Relaxed structures from a DFT study of the ligand transfer F* + SiCl3(CH3) → Cl* + SiFCl2(CH3), which hands Cl to a top Zr atom (originally bonded to 6 F) on β-ZrF4(-111)

They can include metastable forms and reference structures, such as a clean host or a free molecule. Learned potentials proposed many of the starting structures, and made any amorphous part.

A slab (CCl3F108H3SiZr27), relaxed in r2SCAN+rVV10 with the first 40 atoms held:
143
Lattice="12.5928 0 0 -5.6259 14.2797 0 0 0 27.5" pbc="T T F"
F 6.562 5.092 6
F 6.148 13.282 6.017
F -0.37 8.184 6.238
F 1.135 10.67 6.421
F 6.27 8.835 6.526
F -0.159 4.394 6.559
F 0.443 13.901 6.705
F 3.51 0.959 6.776
F 0.489 1.557 6.794
F 4.364 11.042 6.801
F -3.847 11.376 6.829
F 8.179 2.036 6.931
F 2.119 6.652 6.933
F -2.265 6.295 7.135
F 5.268 2.695 7.272
Zr 12.093 0.12 7.498
Zr 0.02 9.569 7.461
F -1.667 10.677 7.642
F 10.385 1.208 7.726
Zr 5.885 4.556 7.659
F 4.163 5.598 7.713
Zr 5.387 9.849 7.846
Zr 4.942 0.502 7.925
Zr -1.109 5.087 8.024
F 9.955 3.728 8.215
F 3.912 8.376 8.154
F -2.123 13.208 8.306
F -4.617 13.315 8.34
F 6.993 10.913 8.529
F 7.528 3.866 8.616
F 1.436 8.527 8.563
Zr -3.421 11.593 8.655
F 5.202 13.104 8.728
Zr 8.681 2.07 8.759
F 0.542 6.084 8.799
Zr 2.582 6.747 8.757
F -1.248 8.412 8.835
F 6.688 1.378 8.873
F 6.454 6.139 8.859
F 0.396 10.797 9.154
F 6.273 8.591 9.336
F -0.279 3.618 9.369
F -3.408 9.604 9.4
F 8.814 0.098 9.467
F -0.175 0.943 9.478
F 4.401 10.832 9.535
F 0.044 13.43 9.49
F 4.039 1.566 9.565
F 5.008 3.99 9.565
F 2.64 4.789 9.676
F -1.963 6.072 9.757
F 4.331 6.815 10.075
F 8.289 7.266 10.136
F 10.353 2.161 10.169
F -1.763 11.542 10.169
F 2.151 12.147 10.178
F 1.725 2.491 10.371
Zr -2.42 7.99 10.411
Zr 4.078 12.692 10.384
F -4.266 12.057 10.613
Zr 6.245 7.137 10.722
F 7.937 2.632 10.815
Zr 3.614 3.167 10.766
F 1.869 7.255 10.802
Zr 0.134 11.917 10.836
Zr -0.319 2.309 10.955
F -0.485 7.898 11.137
F 5.961 12.761 11.121
F 6.791 5.161 11.231
F 0.841 9.942 11.418
F 5.586 2.817 11.637
F 5.661 8.987 11.606
F -0.87 4.256 11.711
F -2.536 9.351 11.837
F 0.294 0.484 11.879
F -0.534 13.756 11.895
F 3.751 14.074 11.899
F 4.01 11.326 11.992
F 9.211 4.317 12.129
F 3.504 4.623 12.145
F -2.546 6.713 12.128
F 3.459 1.715 12.194
F 3.138 8.933 12.181
F -3.105 13.638 12.339
F 5.041 6.672 12.426
F 7.461 7.378 12.412
F 10.865 1.943 12.506
Zr 7.273 3.616 12.493
Zr 1.079 8.192 12.478
F -0.969 11.349 12.506
F 1.451 12.15 12.491
Zr -5.027 12.766 12.522
F 0.892 2.805 12.64
F 6.291 11.142 13.123
F -3.77 11.157 13.066
F -0.123 6.505 13.158
Zr -1.772 5.159 13.314
Zr 4.732 9.732 13.264
F 8.167 2.011 13.429
F 2.33 6.728 13.382
Zr 4.092 0.058 13.581
F -0.704 8.879 13.556
F 5.594 13.556 13.588
F 5.531 4.237 13.652
Zr 9.929 0.722 13.872
F 7.773 5.171 13.857
F 1.608 9.681 13.921
Zr 4.058 5.743 14.04
Zr -2.104 10.375 13.988
F 5.203 1.538 14.107
F 9.107 8.741 14.107
F 6.463 8.888 14.229
F -4.698 13.249 14.33
F 2.901 13.509 14.277
F 10.109 3.696 14.373
F 2.704 4.047 14.405
F 4.099 8.191 14.357
F -2.12 12.555 14.399
F 0.269 13.388 14.366
F 2.464 1.193 14.465
F -0.111 4.379 14.45
Zr 7.778 7.227 14.512
F 3.647 10.975 14.494
Zr 1.598 11.78 14.545
F -0.504 1.566 14.647
F 9.792 6.366 14.634
Zr 1.119 2.728 14.74
F 5.885 6.433 14.857
F -0.221 10.961 14.947
F 9.728 1.099 15.699
H 6.968 1.231 15.814
F 3.538 5.978 15.83
F -2.564 10.344 15.812
F 7.899 7.44 16.369
F 1.897 12.016 16.389
F 1.164 2.881 16.612
Cl -1.605 14.259 16.747
C 6.979 1.178 16.903
Cl 4.538 3.25 16.994
H 7.36 0.2 17.202
H 7.648 1.947 17.289
Si 5.28 1.426 17.529
Cl 5.158 1.252 19.547

A slab (CCl3F108H3SiZr27), relaxed in r2SCAN+rVV10 with the first 40 atoms held:
143
Lattice="12.5928 0 0 -5.6259 14.2797 0 0 0 27.5" pbc="T T F"
F 6.562 5.092 6
F 6.148 13.282 6.017
F -0.37 8.184 6.238
F 1.135 10.67 6.421
F 6.27 8.835 6.526
F -0.159 4.394 6.559
F 0.443 13.901 6.705
F 3.51 0.959 6.776
F 0.489 1.557 6.794
F 4.364 11.042 6.801
F -3.847 11.376 6.829
F 8.179 2.036 6.931
F 2.119 6.652 6.933
F -2.265 6.295 7.135
F 5.268 2.695 7.272
Zr 12.093 0.12 7.498
Zr 0.02 9.569 7.461
F -1.667 10.677 7.642
F 10.385 1.208 7.726
Zr 5.885 4.556 7.659
F 4.163 5.598 7.713
Zr 5.387 9.849 7.846
Zr 4.942 0.502 7.925
Zr -1.109 5.087 8.024
F 9.955 3.728 8.215
F 3.912 8.376 8.154
F -2.123 13.208 8.306
F -4.617 13.315 8.34
F 6.993 10.913 8.529
F 7.528 3.866 8.616
F 1.436 8.527 8.563
Zr -3.421 11.593 8.655
F 5.202 13.104 8.728
Zr 8.681 2.07 8.759
F 0.542 6.084 8.799
Zr 2.582 6.747 8.757
F -1.248 8.412 8.835
F 6.688 1.378 8.873
F 6.454 6.139 8.859
F 0.396 10.797 9.154
F 6.277 8.594 9.335
F -0.288 3.624 9.379
F -3.406 9.603 9.397
F 8.81 0.095 9.46
F -0.169 0.962 9.468
F 4.393 10.833 9.532
F 0.052 13.414 9.464
F 4.039 1.565 9.57
F 5.017 3.989 9.572
F 2.647 4.792 9.679
F -1.963 6.072 9.757
F 4.332 6.816 10.071
F 8.293 7.266 10.135
F 10.352 2.153 10.186
F -1.763 11.545 10.174
F 2.145 12.142 10.184
F 1.725 2.509 10.383
Zr -2.417 7.992 10.415
Zr 4.074 12.692 10.381
F -4.271 12.039 10.607
Zr 6.248 7.138 10.72
F 7.937 2.643 10.803
Zr 3.619 3.17 10.768
F 1.872 7.265 10.811
Zr 0.132 11.92 10.836
Zr -0.321 2.31 10.963
F -0.483 7.872 11.147
F 5.959 12.764 11.099
F 6.81 5.165 11.225
F 0.786 9.945 11.439
F 5.637 8.981 11.6
F 5.59 2.813 11.656
F -0.842 4.259 11.73
F 0.305 0.48 11.85
F -2.523 9.368 11.826
F -0.476 13.799 11.849
F 3.727 14.076 11.893
F 4.019 11.33 11.991
F 9.238 4.301 12.132
F -2.545 6.71 12.133
F 3.455 1.715 12.197
F 3.505 4.617 12.153
F 3.114 8.952 12.198
F -3.092 13.619 12.3
F 5.051 6.656 12.417
F 7.462 7.403 12.407
F 10.877 1.939 12.537
Zr 7.29 3.625 12.489
Zr 1.073 8.19 12.491
F -1.006 11.439 12.534
F 1.446 12.129 12.496
Zr 7.557 12.768 12.504
F 0.898 2.765 12.661
F 6.297 11.143 13.108
F -3.758 11.185 13.085
F -0.123 6.525 13.203
Zr -1.76 5.159 13.33
Zr 4.735 9.733 13.268
F 8.169 2.005 13.398
F 2.332 6.717 13.389
Zr 4.105 0.041 13.522
F 5.601 13.572 13.53
F -0.722 8.905 13.554
F 5.547 4.235 13.66
F 7.791 5.19 13.834
Zr 9.907 0.704 13.873
F 1.584 9.672 13.946
Zr 4.068 5.738 14.041
Zr -2.107 10.4 14.007
F 9.116 8.762 14.102
F 5.104 1.513 14.224
F 6.465 8.902 14.228
F 4.109 8.171 14.345
F -4.701 13.294 14.29
F 2.908 13.482 14.28
F 10.101 3.729 14.405
F 2.733 4.013 14.419
F -0.093 4.347 14.433
F 0.268 13.389 14.362
F 2.499 1.152 14.523
Zr 7.791 7.242 14.505
F 3.637 10.957 14.486
F -2.13 12.65 14.486
F 9.802 6.386 14.637
Zr 1.59 11.775 14.559
F -0.5 1.549 14.712
Zr 1.144 2.688 14.75
F 5.904 6.44 14.842
F -0.244 10.976 14.961
F 9.632 1.18 15.668
F 3.587 5.931 15.845
F -2.595 10.38 15.821
F 7.904 7.462 16.361
F 1.909 11.963 16.398
F 1.168 2.95 16.614
Cl 5.556 12.566 16.567
Cl -4.069 13.841 17.337
H 11.42 1.547 17.43
Si 6.607 13.599 17.998
C 11.448 0.941 18.335
H 10.425 0.794 18.685
H -0.577 1.472 19.1
Cl 6.655 12.436 19.668

A slab (CCl3F108H3SiZr27), relaxed in r2SCAN+rVV10 with the first 40 atoms held:
143
Lattice="12.5928 0 0 -5.6259 14.2797 0 0 0 27.5" pbc="T T F"
F 6.562 5.092 6
F 6.148 13.282 6.017
F -0.37 8.184 6.238
F 1.135 10.67 6.421
F 6.27 8.835 6.526
F -0.159 4.394 6.559
F 0.443 13.901 6.705
F 3.51 0.959 6.776
F 0.489 1.557 6.794
F 4.364 11.042 6.801
F -3.847 11.376 6.829
F 8.179 2.036 6.931
F 2.119 6.652 6.933
F -2.265 6.295 7.135
F 5.268 2.695 7.272
Zr 12.093 0.12 7.498
Zr 0.02 9.569 7.461
F -1.667 10.677 7.642
F 10.385 1.208 7.726
Zr 5.885 4.556 7.659
F 4.163 5.598 7.713
Zr 5.387 9.849 7.846
Zr 4.942 0.502 7.925
Zr -1.109 5.087 8.024
F 9.955 3.728 8.215
F 3.912 8.376 8.154
F -2.123 13.208 8.306
F -4.617 13.315 8.34
F 6.993 10.913 8.529
F 7.528 3.866 8.616
F 1.436 8.527 8.563
Zr -3.421 11.593 8.655
F 5.202 13.104 8.728
Zr 8.681 2.07 8.759
F 0.542 6.084 8.799
Zr 2.582 6.747 8.757
F -1.248 8.412 8.835
F 6.688 1.378 8.873
F 6.454 6.139 8.859
F 0.396 10.797 9.154
F 6.277 8.595 9.334
F -0.281 3.615 9.37
F -3.407 9.604 9.395
F 8.81 0.094 9.458
F -0.174 0.944 9.477
F 4.4 10.832 9.537
F 0.054 13.412 9.464
F 4.046 1.56 9.575
F 5.014 3.986 9.57
F 2.643 4.789 9.678
F -1.96 6.073 9.757
F 4.334 6.817 10.072
F 8.293 7.266 10.132
F 10.353 2.154 10.18
F -1.764 11.544 10.174
F 2.149 12.141 10.184
F 1.729 2.49 10.363
Zr -2.416 7.995 10.415
Zr 4.075 12.693 10.381
F -4.273 12.042 10.615
Zr 6.251 7.141 10.717
F 7.935 2.637 10.806
Zr 3.614 3.168 10.765
F 1.869 7.268 10.805
Zr 0.133 11.918 10.836
Zr -0.316 2.307 10.957
F -0.483 7.901 11.135
F 5.956 12.771 11.118
F 6.81 5.165 11.22
F 0.803 9.952 11.437
F 5.646 8.984 11.603
F 5.587 2.81 11.655
F -0.858 4.248 11.714
F -2.537 9.368 11.828
F -0.492 13.798 11.845
F 0.304 0.482 11.874
F 3.739 14.08 11.888
F 4.013 11.329 11.996
F 9.23 4.305 12.124
F 3.518 4.623 12.141
F -2.548 6.712 12.129
F 3.452 1.718 12.202
F 3.124 8.945 12.189
F -3.101 13.621 12.317
F 5.062 6.654 12.413
F 7.467 7.403 12.407
F 10.884 1.937 12.526
Zr 7.282 3.627 12.485
Zr 1.073 8.191 12.492
F -1.004 11.433 12.533
F 1.442 12.145 12.496
Zr 7.558 12.767 12.518
F 0.92 2.791 12.637
F -0.124 6.502 13.129
F 6.294 11.141 13.111
F -3.756 11.183 13.094
Zr -1.765 5.154 13.317
Zr 4.73 9.732 13.265
F 8.159 2.011 13.41
F 2.336 6.706 13.365
Zr 4.108 0.043 13.526
F -0.718 8.906 13.531
F 5.584 13.569 13.583
F 5.544 4.242 13.655
F 7.79 5.187 13.835
Zr 9.9 0.72 13.868
F 1.6 9.693 13.923
Zr 4.069 5.752 14.034
Zr -2.099 10.397 14.01
F 9.121 8.759 14.11
F 5.104 1.519 14.227
F 6.461 8.901 14.231
F 4.112 8.145 14.323
F -4.712 13.264 14.319
F 2.899 13.492 14.256
F 10.107 3.702 14.382
F 2.747 4.036 14.403
F -0.097 4.358 14.42
F 0.26 13.391 14.352
F 2.492 1.153 14.53
Zr 7.794 7.24 14.503
F 3.654 10.963 14.503
F -2.127 12.646 14.487
F 9.802 6.375 14.631
Zr 1.597 11.781 14.556
F -0.471 1.572 14.686
Zr 1.153 2.711 14.732
F 5.909 6.439 14.845
F -0.232 10.97 14.961
F 9.693 1.107 15.687
F -2.581 10.374 15.826
F 3.604 5.926 15.855
Cl 0.399 7.242 16.019
F 7.905 7.459 16.361
F 1.886 12.076 16.385
F 1.239 2.973 16.596
Cl 2.882 9.059 17.217
Si 1.332 7.847 17.752
H 2.614 5.817 18.097
C 1.906 6.388 18.698
Cl -0.015 8.955 18.795
H 1.058 5.749 18.951
H 2.394 6.709 19.619
